[DFT (PBEsol)] Hf3CrAl2C2 in P3m1: near-Fermi-level density of states (DOS, window half-width ≈ 0.4 eV) = 0.477 states/eV per atom, largest on-site spin moment = 0.000 μB
[r2SCAN meta-GGA] orthorhombic W5Ta6Ti in #71, neutral antisite Ti on the W sublattice (site 1 of 3), 24-atom supercell, elemental reference states: formation energy E_f = 0.37 eV
[HISS] Pd5Au7, (100) film, about 13 Å thick ({10-12} on the underlying hexagonal axes): near-Fermi-level density of states (DOS, window half-width ≈ 0.2 eV) = 0.256 states/eV per atom
[HSE06 hybrid DFT] monoclinic NbLaBa2O6 in #12: unit-cell edge length a = 10.49 Å, length of lattice vector b = 6.075 Å, lattice parameter c = 6.142 Å, density ρ = 6.246 g cm⁻³, average nearest-neighbor distance = 2.172 Å, mean bond length at the Ba site for 5-fold coordination = 2.773 Å